With hybrid DFT (HSE06), we obtain for LaSrH5 (I4_1md) a calculated band gap of 2.02 eV.
With DFT (r2SCAN), we obtain for Ru4Co25 (I-43m) a calculated band gap of 0.00 eV.
With DFT (r2SCAN), we obtain for CrB-type ZrSi(111) surface a surface energy σ of 1.61 J m-2.
With r2SCAN+rVV10, we obtain for CuY5Te4 (I4/m) a theoretical density of 6.01 g/cm³, a decomposition energy (negative if stable) of 34 meV atom⁻¹, a cohesive energy of 4.87 eV per atom and a total density of states (TDOS) at E_F of 0.32 per eV per atom.
Calculations on ScSi(210) surface (Pnma) with DFT (r2SCAN) yield an E_vac − E_F of 4.14 eV.
With DFT (r2SCAN), we obtain for AlFe3Sc2(20-23) surface (P6_3/mmc) a surface energy σ of 1.93 J m-2.
Calculations on VFeSb (F-43m) with hybrid DFT (HSE06) yield a calculated band gap of 0.00 eV.
Calculations on AlPd6(10-10) surface (R-3m) with r2SCAN+rVV10 yield a surface energy σ of 1.94 J m-2.
Calculations on Ni2NbB2(112) surface (Pmmn) with DFT (r2SCAN) yield an E_vac − E_F of 4.22 eV.
With DFT (r2SCAN), we obtain for AlPt4Ni3 (I4/mmm) a bulk modulus K of 222 GPa.
With HSEsol, we obtain for Bi16SnAu12La11 (P-4) a calculated band gap of 0.00 eV.
With DFT (r2SCAN), we obtain for the (0001) surface of Zr5Sb3Se (P63/mcm) an E_vac − E_F of 3.43 eV.